With DFT-r2SCAN, we obtain for VPd4Cu3 (P4/mmm) a net magnetic moment of 0.00 μB/atom.